Crystal	System	Functional	Remark	F-Zn distance in the product between the atoms that were meant to bond [Å]	Product-state length of the new Ti-O bond [Å]
bare (101̄0) surface of wurtzite ZnO	ligand transfer O* + TiF4 → O-TiF3* + F*, which hands F to a top Zn atom (originally bonded to 3 O), periodic surface cell, 1.34 nm² in area	r2SCAN+rVV10	the ligand ends on another atom	3.19	1.99